First-principles data

a free-standing (101) film of 8 cation layers cut from monoclinic (P21/c) Hf0.5Zr0.5O2, Hf and Zr in alternate planes, with 3 H2O taken up on each face per 41 Å² cell by r2SCAN+rVV10 (remark: the same calculation in HSE06 missed its lab check; sensitive to the arrangement of H; the k-mesh can miss a band edge) → ionisation energy (from the bulk band edge, mean of both faces) 6.11 eV
substrate-free ZrO$_{2}$ film 3 cation layers thick, cut parallel to the (111) plane of the non-polar Pbcn crystal, Miller indices referred to a 5.0 × 5.6 × 5.2 Å cell, clean surface by one-shot HSE06 on r2SCAN+rVV10 orbitals and geometries (remark: not checked against measurements; the Pbcn crystal isn't quite a minimum; it may have no barrier to the lower form; only metastable; the k-mesh can miss a band edge) → ionisation energy (face with the higher vacuum level) 7.88 eV, ionisation energy (face with the lower vacuum level) 7.42 eV, electron affinity (face with the higher vacuum level) 2.79 eV, electron affinity (face with the lower vacuum level) 2.34 eV
unsupported (101) nanosheet comprising 8 cationic layers of orthorhombic Pca21-HfO$_{2}$, polar axis along c, each face with 1 extra O in peroxide form per 36 Å² surface cell by HSE06 on r2SCAN+rVV10 geometries (remark: this method missed its lab check; it may have no barrier to the lower form; only metastable; the k-mesh can miss a band edge) → ionisation energy (from the bulk band edge, polarization's positive face) 6.82 eV
unsupported (010) nanosheet comprising 6 cationic layers of orthorhombic Pca21-HfO$_{2}$, polar axis c, 2×1 cell, bare, doped with 2 La for Hf and 1 O vacancy per 53 Å² cell, dopants in the second cation layer at the face with the higher vacuum level before doping by one-shot HSE06 on r2SCAN+rVV10 orbitals and geometries (remark: not checked against measurements; the k-mesh can miss a band edge) → ionisation energy (face with the higher vacuum level before doping) 8.49 eV, ionisation energy (face with the lower vacuum level before doping) 8.92 eV, electron affinity (face with the higher vacuum level before doping) 2.90 eV, electron affinity (face with the lower vacuum level before doping) 3.34 eV, computed band gap (counting any surface states) 5.6 eV